Calculated properties

[HSE06] Zn₄Hg₄Se₅S₃ [P1, No. 1]: effective mass of electrons = 0.10 m_e
[r²SCAN] yttrium gallium aluminum nitride Y₂Ga₂AlN₅ [R3m, No. 160]: effective mass of electrons = 0.20 m_e
[PBEsol] lithium indium sulfide LiInS₂ [I4/mcm, No. 140]: effective mass of electrons = 0.27 m_e
[PBEsol] strontium cadmium selenide SrCd₅Se₆ [C2/m, No. 12] (remark: doubtful: two programs disagree under PBEsol): effective mass of electrons = 0.31 m_e
[r²SCAN] Cd₂SiSeS₃ [P1, No. 1]: effective mass of electrons = 0.24 m_e
[r2SCAN+D3(BJ)] Cs2LiInF6 [P-3m1]: effective mass of electrons = 0.59 m_e
[PBEsol] Tl2PbI4 [C2/m]: effective mass of electrons = 0.22 m_e
[r²SCAN] NaIF2 [P63/mmc]: effective mass of electrons = 0.71 m_e
[LDA] indium gallium magnesium oxide InGaMgO₄ [Imma, No. 74]: effective mass of electrons = 0.26 m_e
[r²SCAN] ordered Mg₀.₇₅Zn₀.₂₅Se [Cmmm, No. 65]: effective mass of electrons = 0.24 m_e
[mBEEF] Zn₂Li₂RbCsS₄ [C2, No. 5]: effective mass of electrons = 0.34 m_e
[HISS] Al₂Cu₂SeSTe₂ [C2, No. 5]: effective mass of electrons = 0.25 m_e